Simulation summary

Formula, System, Theory, Computed smallest direct gap [eV]
chalcopyrite SnMgAs₂, "(110) slab, 4.3 Å film", LDA, 1.297